SiOCH model surface of methylated a-SiO2 (2.8 Si-CH3/nm², 1.4 OH/nm²), reaction C2H3O2* + H2 → AcOH + H* at a full inhibitor layer of acetic acid (bound by AcOH + OH* → C2H3O2* + H2O; 0.7 per nm²), surface cell area 1.45 nm² by r2SCAN+rVV10 (remark: this method missed its lab check on layers' densities and losses; one patch of a glass that a learned potential made; the slab may have a lower form) → activation barrier (from the adsorbed state) 1.48 eV, transition-state energy (relative to the separated reactants) 1.41 eV, reaction energy (from the separated reactants to the adsorbed products) 0.62 eV, reaction energy (from the separated reactants to the separated products) 1.08 eV, desorption energy of the gaseous product 0.46 eV
H-passivated Si(100)-2×1 with each dimer atom bonded to one H, reaction Si-H* + TiI4 → Si-TiI3* + HI, surface cell area 1.18 nm² by optB88-vdW//r2SCAN+rVV10 (remark: r2SCAN+rVV10 missed its lab check on barriers) → activation barrier (from the adsorbed state) 1.68 eV, transition-state energy (relative to the separated reactants) 1.06 eV